DFT results

Q: What does r2SCAN on r2SCAN+rVV10 geometries give for a Sn atom (in C6H18N3Sn; bonded to 3 N, and to Ru of the surface) of reacted Sn(NMe2)4 (split into C6H18N3Sn (on Al and Ru) and C2H6N (on Al and Ru)) on RuAl(110) (clean surface) (adsorbate coverage of 1.00 per nm²) (remark: other products may be lower)?
A: The ground-state q_Bader(Sn) is 1.47 e, the Q_Bader of Sn (final state, incl. core-hole charge) is 1.54 e and the adsorbate's uptake of Bader electrons in response to core ionisation (overstates the charge transfer) is 0.83.

Task: estimate the harmonic transition-state theory on rev-vdW-DF2 result for the decomposition of a surface-bound C6 chain to 2 CCC adsorbates on the (111) surface of iridium (chain-C6: a chain of bare carbon atoms) (remark: this method missed its lab check on barriers).
Answer: decadic logarithm of the forward rate coefficient in s⁻¹ at 200 °C -9.1, decadic logarithm of the forward rate coefficient in s⁻¹ at 300 °C -5.3, decadic logarithm of the forward rate coefficient in s⁻¹ at 400 °C -2.6 and log10 of the site-normalized backward rate constant in s⁻¹ at unit coverages, 300 °C 1.1

Task: estimate the LAK result for V₃GeN in #63 (crystal structure from r2SCAN, cell edges a, c, b in order of increasing length) (remark: a lower, magnetic state may exist).
Answer: specific Sharvin conductance, (001) plane 0.622 ×10¹⁵ S/m², specific Sharvin conductance, (100) plane 0.584 ×10¹⁵ S/m², specific Sharvin conductance, (010) plane 0.554 ×10¹⁵ S/m², specific Sharvin conductance, (110) plane 0.586 ×10¹⁵ S/m², specific Sharvin conductance, (101) plane 0.626 ×10¹⁵ S/m² and specific Sharvin conductance, (011) plane 0.649 ×10¹⁵ S/m²

Q: What does PBEsol + non-self-consistent spin-orbit coupling on rescaled r2SCAN geometries give for an isolated 0.43 nm thick (112) slab of tantalum phosphide (TaP) in #109 (asymmetric slab of 4 atomic layers, Ta-terminated top surface, T = 300 K, transport along [11̄0]) (remark: not checked against measurements; very sensitive to the Fermi level)?
A: The ballistic-limit G/W (chemical potential shift Δμ = -0.2 eV) is 2.86 G₀/nm, the ballistic-limit G/W (chemical potential shift Δμ = -0.1 eV) is 1.40 G₀/nm, the ballistic-limit G/W (chemical potential shift Δμ = +0.1 eV) is 1.07 G₀/nm and the ballistic-limit G/W (chemical potential shift Δμ = +0.2 eV) is 1.89 G₀/nm.

Q: What does r2SCAN meta-GGA give for an isolated 3.93 nm thick (100) slab of copper (Cu) in #225 ([001] transport, 22 ML slab, 300 K) (remark: not checked against measurements)?
A: The width-normalised Sharvin conductance GSh/W is 55.3 G₀/nm, the ballistic conductance per unit area is 1.09 ×10¹⁵ S/m², the Sharvin conductance per unit area relative to the bulk value is 0.984 and the bulk-normalized conductivity (CRTA, same τ as bulk) is 0.961.

Task: estimate the ωB97M-V//ωB97X-D3(BJ) result for the gas-phase dissociative electron attachment e⁻ + Ir(NMe2)3 → Ir(NMe2)2⁻ + NMe2 (remark: not checked against measurements).
Answer: thermochemical threshold at 0 K 1.85 eV

Q: What does HSE06 on r2SCAN geometries give for an O atom (bonded to 2 In, 1 Ga and 1 Zn; 3.51 Å from the defect) at interstitial H (charge -1; as H on metal; nearest metals Zn at 1.6 Å, In at 2.0 Å, Zn at 3.0 Å, Ga at 3.1 Å and Zn at 3.2 Å) in amorphous 5:1:6 indium-gallium-zinc oxide (remark: such values missed their lab check; a learned potential made the glass; usually not the lowest form at this charge)?
A: The electric quadrupole coupling constant C_Q of the O-17 nucleus is 1.40 MHz.

Task: estimate the r2SCAN + defect scattering theory result for a Re substitutional on Si in molybdenum disilicide (MoSi₂) in #139 (remark: not checked against measurements; only the initial slope, as a whole at.% may add far less; may not be converged with the cell's size; spin-orbit coupling would change it).
Answer: direction-averaged residual resistivity per atomic percent in the dilute limit 112 μΩ cm per at.%, a-axis residual resistivity per atomic percent in the dilute limit 113 μΩ cm per at.% and Δρ0,c per at.% in the dilute limit 111 μΩ cm per at.%

Q: What does r2SCAN+rVV10//rev-vdW-DF2 give for the Langmuir–Hinshelwood step Ti(C₂H₅)Br₃* + H* → TiBr₃* + C₂H₆* on the Al-terminated (110) face of γ-TiAl (remark: this method puts whole depositions too far uphill; the energy of spin polarization is rev-vdW-DF2's; the slab's lower magnetic state isn't used)?
A: The reaction energy with each species adsorbed separately is 0.22 eV.

Task: estimate the transition-state theory on ωB97M-V//r2SCAN+rVV10 result for the reaction O-H* + Ru(acac)2(CO)2 → O-Ru(acac)(CO)2* + Hacac (Ru(acac)2(CO)2 = bis(acetylacetonato)dicarbonylruthenium) at a full inhibitor layer of bis(dimethylamino)dimethylsilane (bound by SiMe2(NMe2)2 + H* → SiC4H12N* + C2H7N; 2.1 per nm²), less one molecule per cell, on amorphous SiO₂ surface with an OH density of 4.1 nm⁻² (1.45 nm² periodic slab, gas held at 10 Pa) (remark: not checked against measurements; one patch of a glass that a learned potential made; the reference layer relaxed to a lower form; the slab has a lower form; with estimated vibrations).
Answer: activation energy of the reaction from the adsorbed state, from the local Arrhenius slope at 250 °C 1.79 eV, log k (base 10, k in s⁻¹) for the surface reaction from the adsorbed state at 250 °C -5.6, common logarithm of the rate coefficient for the reverse process (per second) at 250 °C 7.1, Ea for desorption of the gaseous product (Arrhenius, 250 °C) 0.82 eV, log10 of the desorption rate constant of the gaseous product in s⁻¹ at 250 °C 11.0 and log10 of the reactive sticking coefficient at 250 °C -12.7

Task: estimate the ωB97M-V//ωB97X-D3(BJ) result for the gas-phase dissociation of the loosely bound TiF₄(C₂H₄)⁻ complex into TiF₄⁻ and C₂H₄ (remark: not checked against measurements).
Answer: dissociation energy at 0 K 0.16 eV

Task: estimate the one-shot HSE06 on r2SCAN+rVV10 orbitals and geometries result for a free-standing (100) film of 6 cation layers cut from cubic (Fm-3m) ZrO2 (bare, held to its symmetry) (remark: not checked against measurements; keeps its phase only while its symmetry is held; the k-mesh can miss a band edge).
Answer: ionisation energy I (mean of top and bottom faces) 7.71 eV, depth of the conduction band minimum below the vacuum level, averaged over both faces 3.82 eV and computed energy band gap (counting any surface states) 3.89 eV

Task: estimate the ωB97X-D3(BJ) result for the reactant complex of the gas-phase oxygen transfer Ru(chd)(CO)2 + N2O → RuO(chd)(CO)2 + N2 (singlet; chd: 1,3-cyclohexadiene).
Answer: d(N–O) for the bond broken by the reaction 1.18 angstrom, MBO(N–O) for the bond broken during the reaction 1.85, ruthenium–oxygen distance for the bond that the reaction forms 4.43 angstrom and Mayer bond index of the Ru-O bond that the reaction creates 0.00

Task: estimate the LAK ΔSCF on r2SCAN geometries result for the metal atom (of those within 4 Å) whose 1s level changes most at interstitial H (charge +1) in amorphous indium zinc oxide with an atomic In:Zn ratio of 1:2 (remark: not checked against measurements; a learned potential made the glass; some sites aren't minima in HSE06; some sites include a lasting rearrangement of the glass).
Answer: Zn 2p ΔBE spread (1σ over the 4 selected sites that are Zn) 0.29 eV

Q: What does transition-state theory on optB88-vdW//r2SCAN+rVV10 give for dicarbonyl(cyclopentadienyl)(ethyl)ruthenium adsorbed on a full inhibitor layer of acetic acid (bound by AcOH → C2H3O2* + ½ H2; 7.6 per nm²), less one molecule per cell, on clean Ru(0001) surface (1.57 nm² periodic slab, gas held at 10 Pa) (remark: not checked against measurements; with estimated vibrations)?
A: The common logarithm of the fraction of sites occupied by the intact molecule at equilibrium at 250 °C, disregarding reactions is -8.7.

Task: estimate the r2SCAN meta-GGA result for an O self-interstitial adjacent to a C substitutional on Al in alpha-alumina (charge state +1) (remark: such values missed their lab check).
Answer: initial-state ΔBE(O 1s) vs. defect-free crystal (single atom at r = 0.7 Å from defect center) 3.29 eV, initial-state ΔBE(O 1s) vs. defect-free crystal (single atom at r = 1.7 Å from defect center) 2.05 eV, initial-state O 1s ΔBE referenced to the defect-free host (1 atom, distance to defect center 1.8 Å, algebraic minimum over 2 nonequivalent sites at that distance) 2.12 eV, O 1s BE shift vs. defect-free bulk in the initial-state approximation (single atom 1.8 Å from the defect centre, higher-valued of 2 environments at this distance) 2.62 eV, initial-state ΔBE(O 1s) vs. defect-free crystal (single atom at r = 1.9 Å from defect center) 3.11 eV and initial-state ΔBE(O 1s) vs. defect-free crystal (single atom at r = 2.4 Å from defect center) -1.36 eV